Task: estimate the r2SCAN result for orthorhombic Mn₂Pd₅Au (Pbam).
Answer: Mn 3d orbital occupancy per atom 5.4, occupied Mn 3d band centre relative to EF -2.95 eV, Pd 4d orbital occupancy per atom 9.4, occupied Pd 4d band centre relative to EF -2.54 eV, Au 5d orbital occupancy per atom 9.7 and occupied Au 5d band centre relative to EF -4.50 eV

Q: What does r2SCAN give for tetragonal Sr₂ThF₈ (I4/mmm)?
A: The Th 6d orbital occupancy per atom is 1.1, the centroid of the occupied Th 6d PDOS (E_VBM = 0) is -2.14 eV, the Th 5f orbital occupancy per atom is 0.6, the centroid of the occupied Th 5f PDOS (E_VBM = 0) is -1.18 eV, the F 2p orbital occupancy per atom is 5.6 and the centroid of the occupied F 2p PDOS (E_VBM = 0) is -1.12 eV.

Q: What does r2SCAN give for orthorhombic Mg₂ZnGa (Amm2)?
A: The Zn 3d orbital occupancy per atom is 10, the occupied Zn 3d band centre relative to EF is -7.74 eV, the Ga 4s orbital occupancy per atom is 1.6, the occupied Ga 4s band centre relative to EF is -6.52 eV, the Ga 4p orbital occupancy per atom is 3.5 and the occupied Ga 4p band centre relative to EF is -2.91 eV.

Q: What does r2SCAN give for trigonal Hf₂NiPd₃Al₂ (P3m1)?
A: The Al 3p orbital occupancy per atom is 2.4 and the occupied Al 3p band centre relative to EF is -3.05 eV.

Q: What does r2SCAN give for CaY2Zn3 (P4/mmm)?
A: The Y 4d orbital occupancy per atom is 2.6, the occupied Y 4d band centre relative to EF is -1.71 eV, the Zn 3d orbital occupancy per atom is 10 and the occupied Zn 3d band centre relative to EF is -7.19 eV.

Task: estimate the r2SCAN result for K3Ga2(PO4)3 (Pna21).
Answer: K 3p orbital occupancy per atom 6.0, centroid of the occupied K 3p PDOS (E_VBM = 0) -11.17 eV, Ga 4s orbital occupancy per atom 0.5, centroid of the occupied Ga 4s PDOS (E_VBM = 0) -7.66 eV, Ga 4p orbital occupancy per atom 0.8 and centroid of the occupied Ga 4p PDOS (E_VBM = 0) -5.08 eV

Task: estimate the r2SCAN+U result for rhombohedral Sc₂HfVO₆ (R3).
Answer: Sc 3d orbital occupancy per atom 1.2, centroid of the occupied Sc 3d PDOS (E_VBM = 0) -5.23 eV, Hf 5d orbital occupancy per atom 1.7, centroid of the occupied Hf 5d PDOS (E_VBM = 0) -5.84 eV, V 3d orbital occupancy per atom 3.4 and centroid of the occupied V 3d PDOS (E_VBM = 0) -1.03 eV

Task: estimate the r2SCAN+rVV10 result for monoclinic C₁₇H₁₂FNO₃ (P2₁).
Answer: N 2p orbital occupancy per atom 3.6, centroid of the occupied N 2p PDOS (E_VBM = 0) -3.29 eV, F 2p orbital occupancy per atom 5.3 and centroid of the occupied F 2p PDOS (E_VBM = 0) -6.14 eV

Q: What does r2SCAN+U give for Tl4Mn3InF12 (Im-3m)?
A: The Tl 6s orbital occupancy per atom is 1.9, the centroid of the occupied Tl 6s PDOS (E_VBM = 0) is -5.72 eV, the Tl 6p orbital occupancy per atom is 0.5, the centroid of the occupied Tl 6p PDOS (E_VBM = 0) is -6.29 eV, the Mn 3d orbital occupancy per atom is 5.1 and the centroid of the occupied Mn 3d PDOS (E_VBM = 0) is -4.01 eV.

Q: What does r2SCAN give for rhombohedral Sr₂Pd₃Sb (R3̄m)?
A: The Pd 4d orbital occupancy per atom is 9.5, the occupied Pd 4d band centre relative to EF is -3.02 eV, the Sb 5s orbital occupancy per atom is 1.7, the occupied Sb 5s band centre relative to EF is -10.05 eV, the Sb 5p orbital occupancy per atom is 3.9 and the occupied Sb 5p band centre relative to EF is -3.65 eV.

Q: What does r2SCAN+rVV10 give for tetragonal BaRhAgSb₂ (P4/nmm)?
A: The Sb 5s orbital occupancy per atom is 1.7, the occupied Sb 5s band centre relative to EF is -9.54 eV, the Sb 5p orbital occupancy per atom is 3.8 and the occupied Sb 5p band centre relative to EF is -2.92 eV.

Task: estimate the r2SCAN result for hexagonal La₂Au₆Ge₃ (P6̄2m).
Answer: Ge 4s orbital occupancy per atom 1.5, occupied Ge 4s band centre relative to EF -9.19 eV, Ge 4p orbital occupancy per atom 3.1 and occupied Ge 4p band centre relative to EF -3.67 eV

Q: What does r2SCAN give for orthorhombic YAg₂InS₄ (Imma)?
A: The S 3p orbital occupancy per atom is 4.8 and the centroid of the occupied S 3p PDOS (E_VBM = 0) is -2.71 eV.

Q: What does r2SCAN give for Sc3Co2Pt (P4/mmm)?
A: The Sc 3d orbital occupancy per atom is 1.9, the occupied Sc 3d band centre relative to EF is -2.06 eV, the Co 3d orbital occupancy per atom is 7.9, the occupied Co 3d band centre relative to EF is -1.83 eV, the Pt 5d orbital occupancy per atom is 9.0 and the occupied Pt 5d band centre relative to EF is -3.84 eV.

Q: What does r2SCAN+rVV10 give for orthorhombic Tl₂PdBr₃F (Amm2)?
A: The Br 4p orbital occupancy per atom is 5.3, the centroid of the occupied Br 4p PDOS (E_VBM = 0) is -2.54 eV, the F 2p orbital occupancy per atom is 5.6 and the centroid of the occupied F 2p PDOS (E_VBM = 0) is -4.40 eV.

Task: estimate the r2SCAN result for La2Mg4PtAu (Amm2).
Answer: Au 5d orbital occupancy per atom 9.7 and occupied Au 5d band centre relative to EF -5.31 eV